Calculated properties

* amorphous In-Zn oxide (In:Zn = 5:1), In atom (bonded to 4 O; 3.43 Å from the defect) at interstitial H (charge +1; as a hydroxyl; nearest metals In at 2.6 Å, In at 2.7 Å, In at 2.9 Å, In at 3.0 Å and In at 3.2 Å): HSE06 on r2SCAN geometries (remark: such values missed their lab check, which had only other elements; a learned potential made the glass) ¹¹⁵In quadrupolar coupling constant C_Q -177 MHz
* a-Si₃N₄ with 4.3 NH₂/nm² and 4.3 NH/nm², reaction [C3H6Cl2Si]H* + RuO4 → [C3H6Cl2Si]ORuO2(OH)* at a full inhibitor layer of trichloro(propyl)silane (bound by Si(nPr)Cl3 + H* → SiC3H7Cl2* + HCl; 2.6 per nm²), 1.16 nm² periodic slab, gas held at 10 Pa: transition-state theory on HSE06-D3(BJ)//r2SCAN+rVV10 (remark: not checked against measurements; its edge-sharing tetrahedra may be unusually reactive; its electronic state is in doubt; one patch of a glass that a learned potential made; the slab has a lower form; with estimated vibrations) Arrhenius activation energy for reaction from the adsorbed state (250 °C) 0.94 eV, log10(k/s⁻¹) from the adsorbed state at 250 °C 3.1, log10(k_−1/s⁻¹) for the reverse step at 250 °C -8.8, log10 of the reaction probability at 250 °C -9.5
* 4H-carborundum, fluorine replacing carbon, 4H polytype, charge -1, on the C site with 4 Si at 1.88 to 1.90 Å, atom: Si with 3 C at 1.85 Å and 3 Si at 2.50 to 2.52 Å, 2.5 Å from the defect: r²SCAN QTAIM atomic charge of Si in the ground state 1.93 e, change in Si Bader charge relative to the perfect crystal -0.80 e
* isolated system of one neutral scandium atom and one neutral thallium atom, positive sign corresponds to δ+ on Tl, lowest electronic state obtained: scalar-relativistic r2SCAN dipole moment at a separation of 1.3 Å -0.87 D, dipole moment at a separation of 1.4 Å -1.34 D, dipole moment at a separation of 1.5 Å -1.65 D, dipole moment at a separation of 1.6 Å -1.70 D, dipole moment at a separation of 1.8 Å -2.58 D, dipole moment at a separation of 2 Å -2.15 D
* the gas-phase abstraction Ir(EtCp)(cod) + OH → Ir(cyclo[C(CH2CH2)CHCHCHCH])(cod) + H2O, cod: 1,5-cyclooctadiene: ωB97X-D3(BJ) molar reaction entropy ΔrS at T = 298 K and p = 1 bar 13.1 J/(mol K), vibrational zero-point term in ΔrH -6.0 kJ mol⁻¹
* gaseous RuO⁻, anion of: ruthenium monoxide: ωB97M-V//ωB97X-D3(BJ) ground-state spin multiplicity (2S + 1) 4
* bare TiN(100), RuO4 adsorbed on a full inhibitor layer of ethanol (bound by EtOH → C2H5O* + ½ H2; 6.7 per nm²), 1.78 nm² cell: r2SCAN+rVV10 (remark: its electronic state is in doubt; the adsorbed precursor is ionized, so this holds only at about one per cell) d_min(O_molecule–H_inhibitor) 2.35 Å, z-position of the precursor Ru relative to the top heavy atom of the undisturbed layer 2.4 Å, Bader charge of the adsorbate -0.59 e
* polar orthorhombic ZrO₂ (space group 29) with a cation-site Te fraction of 12.5%, stress-free, one Zr₂₈Te₄O₆₄ SQS, most favourable unconstrained ferroelectric reversal path identified in a cell of 32 f.u.: r²SCAN (remark: not checked against measurements) ferroelectric switching barrier 53.3 meV per formula unit
* gas-phase reaction SbMe2(hmds) → SbMe2 + hmds, hmds: bis(trimethylsilyl)amido: a collision-limit estimate on ωB97M-V//PBE0-D3(BJ) (remark: not checked against measurements) log10 k∞ (s⁻¹), upper bound, 200 °C -10.6, log10 k∞ (s⁻¹), upper bound, 300 °C -5.2, log10 k∞ (s⁻¹), upper bound, 400 °C -1.4
* polar orthorhombic Hf₀.₅Zr₀.₅O₂ (space group 29) with a cation-site Ti fraction of 6.25%, on a (001) polar-phase template at +3% epitaxial strain, in its own energetically favored orientation, one Hf₁₅Zr₁₅Ti₂O₆₄ quasirandom configuration: r2SCAN+rVV10 ECN of Ti 5.4, mean bond length around Ti 1.977 Å, ECN of Hf 6.3, mean bond length around Hf 2.126 Å, ECN of Zr 6.4, mean bond length around Zr 2.146 Å
* monoclinic hafnium(IV) oxide in P2₁/c, #14, interstitial carbon atom, charge +3, spin 1/2, about C1 symmetry, nucleus: Hf with 7 O at 2.01 to 2.33 Å, 4.52 Å from the atom with the most spin: HSE06 (remark: this charge is never the stable one; the isotropic part lacks core polarization) isotropic component of the ¹⁷⁷Hf hyperfine tensor 12.2 MHz, axial part (A∥ − A_iso)/2 of the ¹⁷⁷Hf hyperfine tensor 0.95 MHz
* gaseous RuI, name: ruthenium monoiodide: r2SCAN-D4//ωB97X-D3(BJ) (remark: not checked against measurements) vertical IP 7.66 eV, IP_ad 7.66 eV, EA (adiabatic) 1.65 eV
* monolayer MoS2, after replacing 2.9 S per nm² by O, reaction S(surface) + H2O(g) → O(surface) + H2S(g), 1.40 nm² cell: HSE06//r2SCAN+rVV10 (remark: not checked against measurements) average reaction energy from zero to this coverage 1.44 eV, average ΔE of reaction over the coverage range from 0.7 per nm² to the present coverage 1.46 eV
* t-zirconium(IV) oxide, interstitial aluminum atom: r²SCAN (remark: a lower state may be missing) number of unpaired electrons per defect of charge +3 0.0, number of unpaired electrons per defect of charge +2 1, number of unpaired electrons per defect of charge +1 0.0
* polar orthorhombic (Pca21) Hf0.5Zr0.5O2 with Y on 3.12% of the cation sites, Gd on 3.12% of the cation sites and compensating vacancies on 1.56% of the O sites, stress-free, one quasi-random Hf15Zr15YGdO63 cell, uniform polarization reversal with oxygen crossing the cation planes, through Pbcm: HSE06 on r2SCAN+rVV10 geometries (remark: 4f levels left out) calculated bandgap energy (at the transition state) 4.87 eV
* the gas-phase reaction H2O → OH + H: r2SCAN-D4//PBE0-D3(BJ) (remark: not checked against measurements) enthalpy change for the reaction at 298 K 478.9 kJ mol⁻¹